Calculated properties

Calculations on monoclinic AgCu3Se2 (C2/m) with r2SCAN meta-GGA yield a mean distance from the Ag site to its 20 nearest neighbours of 3.532 Å.